Task: estimate the r2SCAN result for Ge3N4 in P31c (-1% biaxial strain in the (0001) plane).
Answer: strain energy 3.260 meV atom⁻¹ and mean biaxial stress (tension positive) -3.819 GPa

Q: What does PBEsol give for cristobalite-type boron phosphate in I-4?
A: The electron band mass is 0.58 m_e.

Task: estimate the PBE+D3(BJ) result for SnPt2Se6 in P-3m1.
Answer: heat of formation -0.37 eV per atom

Q: What does r2SCAN give for Mg5Zn3Se8 in R3m (remark: doubtful: it includes the strain energy of another functional's geometry)?
A: The heat of formation is -1.10 eV per atom.